Q: What does r2SCAN+rVV10 give for Ru substituting for Zr in La2Zr2O7 [Fd-3m] (1 in 8)?
A: The cell spin magnetic moment is 2 μB and the largest local spin magnetic moment μ_spin is 1.377 μB.

Task: estimate the GGA-PBEsol result for a neutral Al-site vacancy (V_Al) (site 1 of 5) in Al₅NAs₄ [Cm] (supercell of 30 atoms) (remark: doubtful).
Answer: cell spin magnetic moment 0.261 μB and largest local spin magnetic moment μ_spin 0.031 μB

Task: estimate the r2SCAN+rVV10 result for Ni incorporated on the Cu sublattice (Ni_Cu) (site 2 of 3) in InCu₂ScO₄ [C2/m] (site fraction 1/8).
Answer: cell spin magnetic moment 1 μB and largest local spin magnetic moment μ_spin 0.963 μB

Q: What does r2SCAN+D3(BJ) give for Ge incorporated on the Ga sublattice (Ge_Ga) (site 1 of 4) in Ga₄TeSe₃ [P6₃mc] (dopant: Ge, 4.17%) (remark: doubtful)?
A: The cell spin magnetic moment is 0.251 μB and the largest local spin magnetic moment μ_spin is 0.045 μB.

Task: estimate the r2SCAN meta-GGA result for a neutral Y-site vacancy (V_Y) (6-fold site) in CoY₇I₁₂ [R3̄] (supercell of 40 atoms).
Answer: cell spin magnetic moment 3 μB and largest local spin magnetic moment μ_spin 0.611 μB

Q: What does HSEsol give for Y substituting for La in LaNiO3 [R-3c] (1 in 8)?
A: The cell spin magnetic moment is 8 μB and the largest local spin magnetic moment μ_spin is 1.210 μB.

Task: estimate the DFT-LDA result for Mn incorporated on the Pt sublattice (Mn_Pt) in PtTiSi [Pnma] (site fraction 1/8) (remark: doubtful: the moment doesn't fit the electron count, so bands are partly filled on this k-mesh).
Answer: cell spin magnetic moment 2.166 μB and largest local spin magnetic moment μ_spin 1.762 μB

Task: estimate the GGA-PBEsol result for Re incorporated on the Zr sublattice (Re_Zr) (4-fold site) in Zr₃GeO₈ [I4̄2m] (site fraction 1/12).
Answer: cell spin magnetic moment 1 μB and largest local spin magnetic moment μ_spin 0.529 μB

Task: estimate the r2SCAN+rVV10 result for a neutral I vacancy (3-fold site) in RbNa2AcI6 [R3] (30-atom cell).
Answer: cell spin magnetic moment 1 μB and largest local spin magnetic moment μ_spin 0.133 μB

Q: What does WC give for Si incorporated on the As sublattice (Si_As) in Ga₄NP₂As [Pmm2] (site fraction 1/4) (remark: doubtful)?
A: The cell spin magnetic moment is 0.001 μB and the largest local spin magnetic moment μ_spin is 0.000 μB.

Q: What does r2SCAN+rVV10 give for a rubidium substitutional on potassium in orthorhombic CoK$_2$S$_2$ [Ibam] (substitution level 1/12) (remark: not the ground state)?
A: The cell spin magnetic moment is 18 μB and the largest local spin magnetic moment μ_spin is 2.456 μB.

Q: What does GGA-PBEsol give for P incorporated on the O sublattice (P_O) (4-fold site) in HfLi₂TeO₆ [R3] (site fraction 1/24)?
A: The cell spin magnetic moment is 1 μB and the largest local spin magnetic moment μ_spin is 0.412 μB.

Q: What does MS-PBEl give for an erbium atom occupying an indium lattice site in indium nitride [F-43m] (1/16 substitution)?
A: The cell spin magnetic moment is 3.074 μB and the largest local spin magnetic moment μ_spin is 2.866 μB.

Task: estimate the r2SCAN+rVV10 result for neutral antisite Ir on the Mn sublattice (Ir_Mn) in MnIrO₄ [I4₁md] (supercell of 24 atoms).
Answer: cell spin magnetic moment 1.989 μB and largest local spin magnetic moment μ_spin 2.542 μB

Q: What does GGA-PBEsol give for Nb incorporated on the Ge sublattice (Nb_Ge) in ilmenite-type ZnGeO₃ (dopant: Nb, 25%) (remark: doubtful)?
A: The cell spin magnetic moment is 0.366 μB and the largest local spin magnetic moment μ_spin is 0.174 μB.

Task: estimate the HSE06 hybrid DFT result for Ni₅LiCs₄S₈ [Pm] (near configuration) (remark: doubtful).
Answer: cell spin magnetic moment 0.500 μB and largest local spin magnetic moment μ_spin 0.136 μB